Calculated properties

Q: What does r²SCAN+rVV10 give for one Co adatom on strained Ru(0001) (εxx = εyy = +1.5%)?
A: The shortest distance to an Ru atom at the most stable adsorption site is 2.41 Å, the height above the topmost atom of the clean surface at the most stable adsorption site is 1.74 Å, the Bader charge in the most favourable adsorption site is 0.19 e, the unsigned Hirshfeld spin moment of the adatom in its ground-state adsorption site is 2.27 μB and the E_hcp − E_fcc is -0.194 eV.